Computed values

Within r2SCAN+rVV10, the etch step (*NH)SiF(CH3)2 + HF(g) → *NH2 + SiF2(CH3)2(g) (HF breaking the last Si-N back bond) on α-cristobalite SiO2(101) with 4.9 single silanols per nm² (1.63 nm² cell) (remark: this method missed its lab check on barriers) is found to have an activation energy from the adsorbed state of 0.57 eV, an energy of the transition state with respect to the infinitely separated reactants of 0.17 eV and an energy barrier for the back reaction from the adsorbed product complex of 1.24 eV.

The reaction B-N-H* + AlMe3 → B-N-AlMe2* + CH4 (next cycle's ligand exchange; following N-H* + BCl3 → N-BCl2* + HCl and then N-BCl2* + NH3 → N-BCl(NH2)* + HCl and then N-BCl(NH2)* + NH3 → N-B(NH2)2* + HCl; the grafted B is bonded to one NH of the surface) on β-Si3N4(0001) with 6.0 NH2 and 6.0 NH per nm² (1.50 nm² cell) was studied in rev-vdW-DF2//r2SCAN+rVV10 (remark: r2SCAN+rVV10 missed its lab check on barriers), where its activation energy from the adsorbed state equals 1.18 eV, its barrier height measured from the separated reactants equals -0.15 eV and its back-reaction barrier from the surface-bound products equals 1.72 eV.

Within RPBE//r2SCAN+rVV10, the reaction CH3* + H* → CH4(g) (recombinative desorption) at two top atoms that face each other across a trough (Ga-CH3 and N-H) on GaN (10-10) surface, otherwise clean (1.32 nm² cell) (remark: r2SCAN+rVV10 missed its lab check on barriers) is found to have an activation energy of 1.51 eV and a reverse barrier height with respect to the products in their adsorbed state of 0.82 eV.

The reaction CoCp2 → Co(C5H5)* + C5H5* (dissociative adsorption) on clean (111) surface of Al (1.10 nm² cell) was studied in RPBE//r2SCAN+rVV10 (remark: r2SCAN+rVV10 missed its lab check on barriers; a higher saddle may lie on the way; the saddle covers only a later part of the step), where its activation energy from the adsorbed state equals 1.36 eV and its ETS − E(separated reactants) equals 1.33 eV.

The reaction N-H* + N-Ta(NH2)4* → (N)2Ta(NH2)3* + NH3 (condensation; following N-H* + TaCl5 → N-TaCl4* + HCl and then N-TaCl4* + NH3 → N-TaCl3(NH2)* + HCl and then N-TaCl3(NH2)* + NH3 → N-TaCl2(NH2)2* + HCl and then N-TaCl2(NH2)2* + NH3 → N-TaCl(NH2)3* + HCl and then N-TaCl(NH2)3* + NH3 → N-Ta(NH2)4* + HCl; the grafted Ta is bonded to one N of the surface) on AlN(10-10) fully covered by NH2 on the top Al sites and H on the top N sites, one per site (0.93 nm² cell) was studied in RPBE//r2SCAN+rVV10 (remark: not checked against measurements; a surface group had already gained or lost an atom, unlike in the equation; the starting fragment isn't quite the equation's), where its energy barrier measured from an intermediate equals 0.53 eV and its reverse activation energy, taken as the largest rise from a minimum to a saddle point equals 0.38 eV.

The reaction GeCl3* + H* → GeCl2* + HCl(g) (elimination from an adsorbed fragment; the group's Cl leaves with the other site's H) at two bonded surface atoms (Si-GeCl3 and Si-H) on otherwise H-passivated Si(110) surface (1.25 nm² cell) was studied in RPBE//r2SCAN+rVV10 (remark: not checked against measurements; the saddle may be that of another motion), where its activation energy equals 2.05 eV and its back-reaction barrier from the surface-bound products equals 0.33 eV.

The etch step Cl2(g) → Cl (on 1 Al) + Cl (on 1 O), with the surface's O-Al formed (Cl2 breaking its Cl-Cl bond) on clean α-Al2O3(0001) surface (1.37 nm² cell) was studied in RPBE//r2SCAN+rVV10 (remark: not checked against measurements), where its activation energy from the adsorbed state equals 0.61 eV, its ETS − E_separated reactants equals 0.37 eV and its reverse barrier equals 0.56 eV.

Within RPBE//r2SCAN+rVV10, the etch step CF4(g) → CF3 (on 1 Mg and 1 O) + F (on 1 Mg), with the surface's Mg-O parted (CF4 breaking its C-F bond) on bare (100)-oriented MgO substrate (1.41 nm² cell) (remark: not checked against measurements; a lower path may exist) is found to have an activation energy from the adsorbed state of 2.53 eV, an energy of the transition state with respect to the infinitely separated reactants of 2.72 eV, a reverse barrier of 2.62 eV and an overall energy barrier (largest rise from any state to a later one) of 2.72 eV.

The etch step (*Ge)Ge(OH)3 + H2O(g) + NH3(g) → *GeH + Ge(OH)4(g) + NH3(g) (H2O breaking the last Ge-Ge back bond, with NH3 as the proton's relay; once the site has reacted with 2 H2O) on H-terminated Ge(111) (one H per surface Ge atom) (1.25 nm² cell) was studied in r2SCAN+rVV10 (remark: this method missed its lab check on barriers), where its activation energy from the adsorbed state equals 0.98 eV, its energy of the transition state with respect to the infinitely separated reactants equals -0.03 eV and its overall energy barrier (largest increase from any state to a subsequent one, including desorption) equals 1.02 eV.

The reaction SiH2Cl2(g) → SiHCl2* + H* (dissociative adsorption) at the two atoms of one dimer (bare Si and bare Si) on clean silicon (001) 2×1 surface with one arsenic atom just beneath the site (2.36 nm² cell) was studied in RPBE//r2SCAN+rVV10 (remark: r2SCAN+rVV10 missed its lab check on barriers), where its activation energy from the adsorbed state equals 0.19 eV.

The reaction O-H* + TiCl4 → O-TiCl3* + HCl (first ligand exchange) on hydroxylated bixbyite Y2O3(111) with 3.1×10¹⁴ cm⁻² bridging OH groups (1.94 nm² cell) was studied in HSE06-D3(BJ)//r2SCAN+rVV10 (remark: r2SCAN+rVV10 missed its lab check on barriers; a lower path may exist), where its activation energy from the adsorbed state equals 0.83 eV, its ETS − E(separated reactants) equals -2.73 eV and its reverse barrier height with respect to the products in their adsorbed state equals 0.03 eV.

The reaction AlCl3 → AlCl2* + Cl* (dissociative adsorption) on bare Cu(111) (0.88 nm² cell) was studied in r2SCAN+rVV10 (remark: this method missed its lab check on barriers; the saddle covers only part of the step), where its activation energy from the adsorbed state equals 0.18 eV, its ETS − E(separated reactants) equals -1.44 eV and its reverse barrier equals 0.11 eV.

The reaction Te(C2H5)2(g) → TeC2H5* + C2H5* (dissociative adsorption; TeC2H5 goes to the Ga atom and C2H5 to the P atom) at two bonded surface atoms (bare Ga and bare P) on pristine (110) facet of GaP (1.25 nm² cell) was studied in r2SCAN+rVV10 (remark: this method missed its lab check on barriers), where its activation energy from the adsorbed state equals 1.90 eV, its barrier height measured from the separated reactants equals 0.40 eV and its reverse barrier equals 2.33 eV.

Within RPBE//r2SCAN+rVV10, the etch step (*Ge)(*Si)Ge(OH)2 + H2O(g) + H2O(g) → (*Ge)Ge(OH)3 + *SiH + H2O(g) (H2O breaking the Ge-Si back bond, with a second H2O as the proton's relay; once the site has reacted with 1 H2O) on H-terminated Si0.5Ge0.5(100)-(2×1) with one H per dimer atom (at the Ge that starts bonded to O at 1.79, O at 1.80, Si at 2.40 and Ge at 2.44 Å, whose 2.40 Å bond breaks, 1.22 nm² cell) (remark: r2SCAN+rVV10 missed its lab check on barriers; a lower path may exist; one random arrangement of the alloy) is found to have an activation energy from the adsorbed state of 2.45 eV, an energy of the transition state with respect to the infinitely separated reactants of 2.01 eV and an energy barrier for the back reaction from the adsorbed product complex of 1.45 eV.

The reaction O-Sn(NMe2)3* + H2O → O-Sn(NMe2)2(OH)* + HNMe2 (co-reactant's ligand exchange; following O-H* + Sn(NMe2)4 → O-Sn(NMe2)3* + HNMe2; the grafted Sn is bonded to one O and one OH of the surface) on hydroxylated β-Ga2O3(010) with 5.8 terminal and 5.8 bridging OH/nm² (1.37 nm² cell) was studied in rev-vdW-DF2//r2SCAN+rVV10 (remark: r2SCAN+rVV10 missed its lab check on barriers; a higher saddle may lie on the way; the reference surface relaxed to a lower form; the saddle may be that of another motion), where its activation energy from the adsorbed state equals 1.33 eV, its ETS − E(separated reactants) equals 0.58 eV and its reverse barrier height with respect to the products in their adsorbed state equals 0.67 eV.

Within rev-vdW-DF2//r2SCAN+rVV10, the reaction O-H* + TiI4 → O-TiI3* + HI (first ligand exchange) on hydroxylated monoclinic HfO2(-111), with 2.3 terminal OH and 2.3 bridging OH per nm² (1.31 nm² cell) (remark: r2SCAN+rVV10 missed its lab check on barriers; a lower path may exist) is found to have a forward barrier relative to an intermediate of 0.91 eV, a barrier height measured from the separated reactants of -1.05 eV, a reverse energy barrier starting from an intermediate of 1.20 eV and an overall energy barrier including desorption (largest rise from any state to a subsequent one) of 1.01 eV.

The ligand transfer F* + SiBr4 → Br* + SiFBr3, which hands Br to a top Al atom (originally bonded to 5 F) on α-AlF3(01-12), five-coordinated site (1.92 nm² cell) was studied in r2SCAN+rVV10 (remark: this method missed its lab check on barriers), where its activation energy from the adsorbed state equals 0.24 eV, its ETS − E_separated reactants equals -0.51 eV and its reverse barrier (from the adsorbed state) equals 0.18 eV.

The reaction O-ZnEt* + H2O → O-Zn(OH)* + C2H6 (co-reactant's ligand exchange; following O-H* + ZnEt2 → O-ZnEt* + C2H6; the grafted Zn is bonded to one O and one OH of the surface) on hydroxylated rutile SnO2(110) with 4.7 terminal OH and 4.7 bridging OH per nm² (1.29 nm² cell) was studied in RPBE//r2SCAN+rVV10 (remark: r2SCAN+rVV10 missed its lab check on barriers; a lower path may exist; sensitive to the slab's thickness), where its activation energy from the adsorbed state equals 1.11 eV and its ETS − E(separated reactants) equals 0.84 eV.

Within r2SCAN+rVV10, the etch step *TiF + *F → TiF2(g) (the Ti is an adatom, and takes F from the terrace) on Ti(0001) with its terrace covered by 3.4 F per nm² (1.19 nm² cell) (remark: not checked against measurements; r2SCAN+rVV10's magnetism here may be an artefact) is found to have an activation energy of 0.64 eV and an energy barrier of the back reaction from the adsorbed products of 0.40 eV.

The reaction H2S(g) → SH* + H* (dissociative adsorption; SH goes to the In atom and H to the As atom) at a threefold atom at the trench's edge and the dimer atom that it bears (bare In and bare As) on clean InAs(001)-β2(2×4) (2.96 nm² cell) was studied in RPBE//r2SCAN+rVV10 (remark: r2SCAN+rVV10 missed its lab check on barriers), where its activation energy from the adsorbed state equals 0.62 eV, its ETS − E(separated reactants) equals 0.47 eV and its reverse barrier equals 0.80 eV.

The reaction Si-O + H2S → Si-SH + H-O of one molecule with one Si-O bond in a-HfSiO4 (at one 1.63 Å bond picked for a low transition state, with the attacked Si bonded to 4 O, and the leaving O to 1 Si and 1 Hf at an angle of 121° to the bond) was studied in rev-vdW-DF2 on r2SCAN+rVV10 geometries (remark: barely checked against measurements; a learned potential made the glass; other bonds change too; probably about 0.2 eV too low, to judge by coupled cluster on molecules; the search is unsure in glasses with a metal; the highest of 2 saddles; includes the molecule's move from another atom, where it may react more easily), where its barrier height from the molecule's lowest-energy configuration adjacent to the bond equals 1.30 eV.

The reaction Si3H8(g) → Si2H5* + SiH3* (dissociative adsorption; Si2H5 goes to the Ge atom and SiH3 to the Sn atom) at the two atoms of one dimer (bare Ge and bare Sn) on otherwise H-covered Ge(001)-2×1 (2.56 nm² cell) was studied in rev-vdW-DF2//r2SCAN+rVV10 (remark: r2SCAN+rVV10 missed its lab check on barriers; one fragment hasn't reached its own site), where its activation energy from the adsorbed state equals 0.41 eV, its ETS − E(separated reactants) equals -0.13 eV and its overall energy barrier (largest rise from any state to a later one) equals 0.41 eV.

The reaction C (second layer) + Si (top layer) → C (top layer) + Si (second layer) (direct exchange between the top two layers; the two bonded atoms swap places directly, with no adatom or vacancy to help) on clean Si(001)-2×1, strained by +3.0% in its plane (2.51 nm² cell) was studied in rev-vdW-DF2//r2SCAN+rVV10 (remark: not checked against measurements; a bare dimer is flat rather than buckled in some state; a structure isn't fully relaxed; its electronic state is in doubt; on this stretched face a flat dimer may be lower; the path was followed in a higher electronic state; the reference surface relaxed to a lower form; the surface rearranged as it relaxed), where its activation energy equals 1.36 eV.